Calculated properties

When a defect pair of an oxygen-on-nitrogen substitution and a nitrogen vacancy (O_N–V_N) in beta-N4Si3 (P63/m) (charge +1, spin 1/2, on the N site with 3 Si at a mean 1.73 Å and the N site with 3 Si at a mean 1.74 Å, about Cs symmetry, nucleus: Si with 3 N at 1.71 Å, 2.51 Å from the atom with the most spin) is calculated with DD-PBE0 on HSE06 geometries (remark: this charge is never the stable one), the Voronoi spin population of the atom is 0.221 electrons.

When a defect pair of a carbon-on-oxygen substitution and a fluorine-on-oxygen substitution (C_O–F_O) in monoclinic HfO2 (charge +2, spin 1/2, on the O site with 3 Hf at a mean 2.08 Å and the O site with 3 Hf at a mean 2.08 Å, about C1 symmetry, nucleus: Hf with 7 O at 2.03 to 2.23 Å, 3.14 Å from the atom with the most spin) is calculated with DD-PBE0 on HSE06 geometries, the Voronoi spin population of the atom is 0.010 electrons.

We ran DD-PBE0 on HSE06 geometries on interstitial silver (Ag_i) in quartz (O2Si) (P3221) (charge +2, spin 1/2, about C2 symmetry, nucleus: Si with 4 O at 1.58 to 1.69 Å, 2.89 Å from the atom with the most spin, mean of 2 alike) and found that its Voronoi spin population of the atom is -0.001 electrons.

We ran r2SCAN on HSE06 geometries on a defect pair of a boron substitutional and an indium substitutional (B_Si–In_Si) in Si-I (charge -1, spin 1/2, about C3v symmetry, nucleus: In with 1 B at 2.46 Å and 3 Si at 2.56 Å, part of the defect, 2.46 Å from the atom with the most spin) and found that its Voronoi spin population of the atom is 0.097 electrons.

When a defect pair of the carbon self-interstitial and interstitial oxygen (C_i–O_i) in 4H-CSi (4H polytype, charge +1, spin 1/2, about Cs symmetry, nucleus: Si with 4 C at 1.86 to 1.88 Å, 2.76 Å from the atom with the most spin, mean of 2 alike) is calculated with PBEsol on HSE06 geometries, the Voronoi spin population of the atom is 0.038 electrons.

When an arsenic antisite on the gallium site (As_Ga) in zinc-blende AsGa (F-43m) (charge +1, spin 1/2, about Td symmetry, nucleus: Ga with 4 As at 2.45 to 2.46 Å, 4.7 Å from the atom with the most spin, mean of 6 alike) is calculated with PBEsol on HSE06 geometries, the Voronoi spin population of the atom is 0.000 electrons.